Computed values

MoTe2, sheet / r²SCAN+rVV10 / mean in-plane Young's modulus of the sheet 84.89 N/m
Ga2NCl (space group P-6m2) / LDA / calculated smallest direct gap 0.694 eV
NaCl-type strontium selenide / GGA-PBEsol / calculated band gap 2.13 eV; vs experiment: band gap = 3.81 eV (NaCl type, single crystal, 2 K, indirect, X conduction band to Γ valence band)
NiCu3 intermetallic (space group Pmmm), keeping the PtCu3 lattice / GGA-PBE / mean Fermi velocity 4.445 10⁵ m/s
NbAl (space group P-6m2) / GGA-PBEsol / density of states within about 0.2 eV of the Fermi level 0.693 states/eV per atom / mean Fermi velocity 4.801 10⁵ m/s
Sn2CSi (space group P21/m) / optB86b-vdW / calculated band gap 0.00 eV
TiGeO4 (space group F-43m), on the lattice of SiGeO4 / r²SCAN / mean electron mass 0.70 m_e
ordered Mn2Ga0.5Al0.5B2 (space group C2/m) / GGA-PBEsol / density of states within about 0.2 eV of the Fermi level 0.584 states/eV per atom / spin polarisation near the Fermi level 32.41 % / largest spin moment on one atom 0.419 μB
LiYTa (space group P63/mmc) / PET-OMat-S (machine-learned potential) / volume 20.9 Å³/atom
Ca3AsSb (space group Pm-3m), uniaxially strained by -1.2% along [110] / GW (G0W0 from PBE) / calculated smallest direct gap 0.945 eV
monoclinic MnLi2O3, uniaxially strained by +0.75% along [100] / GGA-PBEsol (remark: not the ground state) / net moment 0.50 μB/atom
ruthenium nickel silicide (RuNiSi2) (space group P4/mmm), P = 1.5 GPa / r²SCAN / density of states within about 0.2 eV of the Fermi level 0.287 states/eV per atom / mean Fermi velocity 5.230 10⁵ m/s